Calculated properties

formula; case; method; remark; result
hydroxylated monoclinic HfO2(-111), with 2.3 terminal OH and 2.3 bridging OH per nm²; "O atom (bonded to C, and to Hf of the surface; O-C 1.28 Å, O-surface Hf 2.22 Å) of intact adsorbed W(CO)6, coverage 0.76 per nm²"; r2SCAN ΔSCF on r2SCAN+rVV10 geometries; "its lab check passed, but had no case like this; a bond of the surface opens"; "binding energy Eb of the oxygen 1s level with respect to the vacuum level of the surface without adsorbates (calibrated to one measured line) 536.51 eV; ΔBE(O 1s) vs. the substrate peak 1.31 eV; O 1s XPS shift due to initial-state effects, measured from the substrate's own peak 0.80 eV; final-state (screening) contribution to the O 1s binding energy shift from the substrate line 0.51 eV"
OH-terminated α-cristobalite SiO2(101) bearing 4.9 single Si–OH groups per square nanometer; "surface O atom (bonded to H and Si, and to Al of the adsorbate; donating an H bond to O; 0.1 Å below the adsorbate-free surface's top heavy atom) beside the adsorbed product of the step O-AlMe2* + H → O-AlMe(CH2)* + H2 (earlier: AlMe3 monomer binds at O-H and loses Me as CH4), coverage 0.61 × 10¹⁴ cm⁻²"; PBEsol ΔSCF on r2SCAN+rVV10 geometries; "its lab check passed, but had no case like this; the product may have lower forms"; "binding energy Eb of the oxygen 1s level with respect to the vacuum level of the surface without adsorbates (calibrated to one measured line) 539.66 eV; ΔBE(O 1s) vs. the substrate peak 1.72 eV"